compound  symmetry  case  functional  remark  result
tetragonal Rh2Cu  I4/mcm  -  DFT-LDA  -  near-Fermi-level density of states (DOS, window half-width ≈ 0.2 eV) 1.764 states/eV per atom; spin polarisation in the vicinity of the Fermi level 4.95 %; max. atomic spin moment ms 0.606 μ_B
NaLiTi2O4  C2/m  +1% biaxial strain in the (001) plane  DFT-LDA  -  near-Fermi-level density of states (DOS, window half-width ≈ 0.2 eV) 0.447 states/eV per atom
tetragonal SnSiGe2  P-4m2  ε_[001] = +3.6%, uniaxial  GFN1-xTB (tight binding)  -  atomic volume 26 Å^3/atom
L11 NiCu  R-3m  -  DFT-LDA  -  computed energy band gap 0.0 eV
HfSSe  -  2D sheet  DFT (PBEsol)  -  lattice constant a 3.649 Å; mean nearest-neighbor separation 2.568 Å; vertical distance between the top and bottom atoms 3.010 Å; shortest S–X distance (X in the first shell) 2.523 Å; maximum first-shell bond length around sulfur 2.523 Å
trigonal YScGaN3  P3m1  ε_[11-20] = -1%, uniaxial  DFT (PBEsol)  doubtful  CBM effective mass 0.34 m₀
SrPbSn2O6  I-42m  -  RPBE  -  mh* (harmonic average over directions) 1.562 m₀
monoclinic Pt3S2Se4  C2/m  -  PBE+D3(BJ)  -  softest optical mode frequency at q = 0 (negative if unstable) 98.09 cm⁻¹
rutile MoO2  P42/mnm  -  DFT (r2SCAN)  doubtful  near-Fermi-level density of states (DOS, window half-width ≈ 0.2 eV) 0.199 states/eV per atom; spin polarisation in the vicinity of the Fermi level 100 %
monoclinic BiSbSeTe2  C2/m  (100) plane strained biaxially by -1.5%  PBE+D3(BJ)  doubtful: the gap is so narrow that the bands may be crossed or inverted  computed lowest direct bandgap 0.018 eV
hexagonal NbWMoC3  P-6m2  P-6m2 atomic arrangement with 14% mixed pairs  PET-OMat-S (machine-learned potential)  -  ΔHf -0.2 eV per atom
rhombohedral lanthanum lutetium oxide  R-3c  -  PW91  -  atomic volume 15 Å^3/atom